First-principles data

At the r²SCAN level, Zr2HfC (space group P63/mmc, no. 194) shows a lowest zone-centre optic mode frequency (negative when imaginary) of 47.35 cm⁻¹.
According to revPBE, RuRhAl2 (space group P4/mmm, no. 123) (superlattice period 1 + 1) (remark: doubtful) has a DOS within ~0.4 eV of E_F of 0.426 states/eV per atom.
At the LDA level, hexagonal potassium antimonide shows a calculated band gap of 0.45 eV. In experiments on it, the band gap is 1.1 eV (α).
According to PBEsol, ordered Sc0.5Ga0.5N (space group R-3m, no. 166) (remark: without LO-TO splitting) has a highest-frequency Γ mode without LO–TO splitting of 638 cm⁻¹.